Computed values

According to r²SCAN, Mn$_{2}$Fe$_{3}$Ge (space group P6$_{3}$/mmc) (remark: the magnetic order is undecided) has a largest atomic moment of 3.71 μB, a magnetisation of 2.11 T, a size of the spin polarisation at Fermi level of 14 % and a lead of parallel spins over the best other order of 3 meV per magnetic atom.
At the r²SCAN level, AlPO$_{4}$ (space group Cc) shows a bulk modulus of 36 GPa. In the lab, AlPO4 (berlinite, P3121) shows a bulk modulus of 29.3 GPa (single crystal, 298 K, adiabatic).